Calculated properties

With r2SCAN+SOC, we obtain for cubic KBi2 [Fd-3m, no. 227] (geometry optimized at the r²SCAN level) (remark: without dispersion, so weakly bound layers or chains may lie too far apart) a ballistic conductance per area (across the (001) plane) of 0.355 ×10¹⁵ S/m², a ballistic conductance per area (across the (110) plane) of 0.360 ×10¹⁵ S/m² and a ballistic conductance per area (across the (111) plane) of 0.337 ×10¹⁵ S/m².
Calculations on the reaction 3 TiSi(s) + Si3H8(g) → 3 TiSi2(s) + 4 H2(g) with rev-vdW-DF2 (remark: not checked against measurements) yield an electronic reaction energy of -1.13 eV, a reaction free energy with each gas at 1 bar (200 °C) of -2.63 eV, a reaction free energy with each gas at 1 bar (300 °C) of -2.91 eV and a reaction free energy with each gas at 1 bar (400 °C) of -3.19 eV.
Calculations on perovskite CaTiO3 with 1 Mg and 2 Ta both substituting for Ti per 8 formula units (most stable configuration found, fully relaxed, P1 symmetry, pseudocubic a ≤ b ≤ c) with DFT (LDA) (remark: the same calculation in r2SCAN+rVV10 missed its lab check; the cell is polar, so this may be a frozen ferroelectric's response) yield a soft-mode frequency along a of 60 cm-1, a soft-mode frequency along b of 60 cm-1, a soft-mode frequency along c of 137 cm-1, a soft-mode share of the ionic permittivity along a of 0.26, a soft-mode share of the ionic permittivity along b of 0.42 and a soft-mode share of the ionic permittivity along c of 0.14.
Calculations on substitutional Si on Mo sites at the MoSi2(110)/TaN(0001) interface (tetragonal MoSi2, N-terminated WC-type TaN) (substituting on the most compressed Mo site, one antisite atom per 0.71 nm², matched at 4:9 surface cells, rotated by 0.1°, TaN strained by 2.8% and 2.5%) with DFT (r2SCAN) (remark: not checked against measurements; an idealized interface, with no sites tried inside the TaN) yield a segregation energy from a substitutional site in bulk MoSi2 (negative if bound) of -5.25 eV.
Calculations on tetragonal LaOs2Si2 [I4/mmm, no. 139] with PBEsol + Boltzmann transport (remark: the same calculation in r2SCAN missed its lab check) yield a phonon-limited resistivity at 373 K (along a) of 31.1 μΩ cm, a phonon-limited resistivity at 373 K (along c) of 13.6 μΩ cm and a phonon-limited resistivity at 373 K (averaged over directions) of 21.7 μΩ cm.
With r2SCAN+rVV10+SOC, we obtain for yttrium adatom on a free-standing trigonal-prismatic (2H) MoTe2 monolayer (remark: such values missed their lab check) a transition level above valence band (+2/+1) of -0.13 eV, a transition level below conduction band (+2/+1) of 1.17 eV, a transition level relative to the vacuum level (+2/+1) of -5.08 eV, a transition level above valence band (+1/0) of 0.60 eV, a transition level below conduction band (+1/0) of 0.44 eV and a transition level relative to the vacuum level (+1/0) of -4.35 eV.
With transition-state theory on r2SCAN+rVV10, we obtain for RuO4 adsorbed on a full inhibitor layer of acetic acid (bound by AcOH → C2H3O2* + ½ H2; 6.7 per nm²) on bare (111) face of copper (at a gas pressure of 10 Pa, in a 1.48 nm² simulation cell) (remark: not checked against measurements; the adsorbed precursor is ionized, so this holds only at about one per cell; with estimated vibrations) a log10 of the equilibrium fractional coverage by the intact molecule, ignoring reactions (250 °C) of -3.5.
With hybrid DFT (HSE06), we obtain for V_O + 2 F near the amorphous SiO2/amorphous InGaZnO4 interface, model 2 (within non-crystalline InGaZnO4, 0.5 Å from interface no. 1) (remark: one site in one model; includes a wider rearrangement of the stack; a lower structure may be missing; not checked against measurements) a binding energy (positive if bound) relative to 2 free F atoms (Fermi level at the VBM of amorphous InGaZnO4) of 4.90 eV, a binding energy (positive if bound) relative to 2 free F atoms (Fermi level at mid-gap of amorphous InGaZnO4) of 7.53 eV and a binding energy (positive if bound) relative to 2 free F atoms (Fermi level at the CBM of amorphous InGaZnO4) of 10.15 eV.